Simulation summary

Co8N (space group Fm-3m)
functional: DFT-r2SCAN
energy of formation: 0.06 eV per atom